We ran HSE06 on r2SCAN geometries on an O atom (bonded to 2 Ga and 1 Zn; 3.52 Å from the defect) at interstitial H (charge +1; as a hydroxyl; nearest metals Ga at 2.4 Å, Ga at 2.5 Å, Ga at 2.5 Å, Ga at 2.6 Å and Zn at 2.8 Å) in amorphous InGaZnO4 of low density (5.24 g/cm³) (remark: such values missed their lab check; a learned potential made the glass) and found that its quadrupole coupling C_Q of ¹⁷O is 4.04 MHz.
When H2O adsorbed on a full inhibitor layer of (dimethylamino)trimethylsilane (bound by SiMe3(NMe2) + H* → SiC3H9* + C2H7N; 2.0 per nm²) on β-Si3N4(0001) surface terminated with 6.0 OH nm⁻² and 6.0 NH nm⁻² (cell footprint 1.50 nm², gas pressure set to 10 Pa) is calculated with transition-state theory on HSE06-D3(BJ)//r2SCAN+rVV10 (remark: r2SCAN+rVV10 missed its lab check on layers' densities and losses; the slab has a lower form), the log10 of the equilibrium fractional coverage by the intact molecule, ignoring reactions (250 °C) is -9.0.
We ran transition-state theory on rev-vdW-DF2//r2SCAN+rVV10 (no better than guessing on published processes) on the initial uptake of bis(acetylacetonato)dicarbonylruthenium with no inhibitor on clean Ru(0001) vs. amorphous Ta2O5 with 4.7 OH/nm² (at 10 Pa precursor) (remark: this method missed its lab check on sticking probabilities; first steps on ideal surfaces, not a film's selectivity; one patch of a glass that a learned potential made; the slab has a lower form; this approach missed its lab check on selectivity; uptake on Ru(0001) may be too high; uptake on Ta2O5 may be too low) and found that its log10 of the uptake rate on Ru(0001) over that on Ta2O5 (150 °C) is 7.7, its log10 of the uptake rate on Ru(0001) over that on Ta2O5 (250 °C) is 7.8 and its log10 of the uptake rate on Ru(0001) over that on Ta2O5 (350 °C) is 7.8.
When MoF6/fluorinated w-ZnO(10-10) (11.9 F nm⁻²) (coverage 0.75 per nm², reacted: split into MoOF5 (with O from the surface, on Zn) and F (on Zn), 1 Mo-F bond opened) is calculated with RPBE-D3//r2SCAN+rVV10 (remark: not checked against measurements; the surface is metastable, as it has a lower form; other products may be lower), the reactive adsorption energy from the gas (negative if exothermic) is -1.00 eV.
We ran r2SCAN+rVV10 on 4H-SiC(0001), with one H on each top Si atom, after adsorbing 12.2 H per nm² (in-plane supercell area: 0.98 nm2) (remark: a rebuilt layer, which a real surface needn't reach; on the hexagonally stacked one of this polytype's two terraces; this method missed its lab check on level shifts) and found that its highest occupied level of the slab's upper half (relative to vacuum) is -6.16 eV and its lowest unoccupied level of the slab's upper half (relative to vacuum) is -3.01 eV.
We ran r2SCAN on off-center H_Si in zirconium disilicide (space group Cmcm) (4c Si position, closest atom Si at 2.39 Å) (remark: not checked against measurements) and found that its formation energy relative to that of H's most stable site (extreme Zr-rich limit, where a native defect costs no energy) is 0.00 eV, its formation energy relative to that of H's most stable site (extreme Si-rich limit, where a native defect costs no energy) is 1.11 eV and its formation energy relative to that of H's most stable site (chemical potentials midway between their two extremes) is 0.00 eV.
When a full inhibitor layer of pinacolborane (bound by HBpin → BC6H12O2* + ½ H2) on bare Ru(0001) surface (grafting density 2.5 molecules/nm², 1.57 nm² simulation cell) is calculated with rev-vdW-DF2//r2SCAN+rVV10 (remark: r2SCAN+rVV10 missed its lab check on layers' densities and losses), the mean reaction energy per molecule is -1.11 eV and the reaction energy of putting back the most weakly held molecule is -0.87 eV.
We ran LDA on Hf0.5Zr0.5O2 (polar orthorhombic Pca2₁) doped with La on 6.25% of the cation sublattice and charge-balanced by vacancies on 1.56% of O sites (film orientation (001), biaxial strain -2%, one Hf15Zr15La2O63 SQS, switching path: uniform, polar ↔ spacer layer swap) (remark: the same calculation in r2SCAN+rVV10 missed its lab check; real films switch at far lower fields) and found that its intrinsic coercive field from the path's steepest slope (forward) is 10.7 MV/cm and its intrinsic coercive field from the path's steepest slope (backward) is 3.4 MV/cm.